DFT results

AlN (aluminum nitride), pair made of a Be-for-Al substitution and H at an interstitial site (Be(Al)–H(i)), charge -1, spin 1/2, about Cs symmetry, nucleus: N with 1 Be at 1.86 Å, 3 Al at 1.87 to 1.91 Å and 1 H at 2.01 Å, 2.01 Å from the atom with the most spin, mean of 2 alike
functional: DD-PBE0 on HSE06 geometries
remark: this charge is never the stable one
isotropic ¹⁴N hyperfine coupling a: 19.2 MHz
axial ¹⁴N hyperfine coupling b (A∥ = a + 2b): 4.59 MHz
quadrupole coupling eQVzz/h of ¹⁴N: 0.34 MHz
net spin on the atom (in its Voronoi cell): 0.086 electrons